DFT results

compound	symmetry	theory	result
Sc8PtAl2	Immm	r2SCAN	n(Sc 3d) per atom summed over filled states 1.9; barycentre of the filled part of the Sc 3d band referenced to the Fermi energy -1.35 eV; n(Pt 5d) per atom summed over filled states 8.9; barycentre of the filled part of the Pt 5d band referenced to the Fermi energy -4.21 eV; n(Al 3p) per atom summed over filled states 2.9; barycentre of the filled part of the Al 3p band referenced to the Fermi energy -1.91 eV
RbCd2Cl5	Cmcm	r2SCAN+rVV10	n(Rb 4p) per atom summed over filled states 6.0; centroid of the occupied Rb 4p PDOS (E_VBM = 0) -8.62 eV; n(Cd 4d) per atom summed over filled states 10; centroid of the occupied Cd 4d PDOS (E_VBM = 0) -6.83 eV; n(Cl 3p) per atom summed over filled states 5.7; centroid of the occupied Cl 3p PDOS (E_VBM = 0) -1.57 eV
Li8CdGa2	R-3m	r2SCAN	n(Cd 4d) per atom summed over filled states 10; barycentre of the filled part of the Cd 4d band referenced to the Fermi energy -9.02 eV; n(Ga 4s) per atom summed over filled states 1.4; barycentre of the filled part of the Ga 4s band referenced to the Fermi energy -5.93 eV; n(Ga 4p) per atom summed over filled states 3.0; barycentre of the filled part of the Ga 4p band referenced to the Fermi energy -1.58 eV
Ba2GdNbO6 double perovskite	I4/m	r2SCAN	n(Nb 4d) per atom summed over filled states 2.6; centroid of the occupied Nb 4d PDOS (E_VBM = 0) -3.23 eV; n(O 2p) per atom summed over filled states 5.0; centroid of the occupied O 2p PDOS (E_VBM = 0) -1.69 eV
tokyoite (Ba2MnV2O8(OH))	-	r2SCAN+U	n(Ba 5p) per atom summed over filled states 5.9; centroid of the occupied Ba 5p PDOS (E_VBM = 0) -10.88 eV; n(Mn 3d) per atom summed over filled states 4.9; centroid of the occupied Mn 3d PDOS (E_VBM = 0) -3.98 eV; n(V 3d) per atom summed over filled states 3.0; centroid of the occupied V 3d PDOS (E_VBM = 0) -3.74 eV
LaNi2SnSb	P4/nmm	r2SCAN	n(La 5d) per atom summed over filled states 2.3; barycentre of the filled part of the La 5d band referenced to the Fermi energy -2.53 eV; n(La 4f) per atom summed over filled states 0.2; barycentre of the filled part of the La 4f band referenced to the Fermi energy -1.63 eV; n(Ni 3d) per atom summed over filled states 8.9; barycentre of the filled part of the Ni 3d band referenced to the Fermi energy -1.80 eV
Y3Mg3PdCuAu	P-6	r2SCAN	n(Au 5d) per atom summed over filled states 9.6; barycentre of the filled part of the Au 5d band referenced to the Fermi energy -5.20 eV
K2HgThI6	R3	r2SCAN+rVV10	n(K 3p) per atom summed over filled states 6.0; centroid of the occupied K 3p PDOS (E_VBM = 0) -13.12 eV; n(Hg 5d) per atom summed over filled states 10; centroid of the occupied Hg 5d PDOS (E_VBM = 0) -4.26 eV; n(Th 6d) per atom summed over filled states 2.3; n(Th 5f) per atom summed over filled states 0.6